Calculated properties

crystal  symmetry  system  functional  remark  step dipole per period along the edge (positive values lower the work function) [D]
Co (cobalt metal)  P63/mmc, no. 194  surface step with line direction [-12-10] on the (10-10) plane, unreconstructed, terrace ending in a close pair of planes, one layer high, from the vicinal (30-31) surface with terraces 11.9 Å wide, lowest-energy edge termination in PBEsol, whose least coordinated atom is Co with 8 neighbours  DFT (PBEsol)  such dipoles came out smaller than the few measured ones  -0.022